Calculations on PtRhZn (Pm) with DFT (r2SCAN) yield an electronic DOS at the Fermi energy of 0.61 per eV per atom.

With DFT (r2SCAN), we obtain for Gd4IrIn (F-43m) a net spin magnetic moment including spin–orbit interaction of 3.48 μB per formula unit.